Simulation summary

ordered Ga0.875Al0.125As (Cm), neutral V(Ga) (site 1 of 5), 32-atom supercell, referenced to the pure elements | LDA (remark: doubtful: it includes the strain energy of another functional's geometry) | defect formation energy 3.59 eV
ordered W0.5Mo0.5Te2 (P-6m2), neutral V(Te) (next to 3 Mo), 24-atom supercell, referenced to the pure elements | rev-vdW-DF2 | defect formation energy 2.90 eV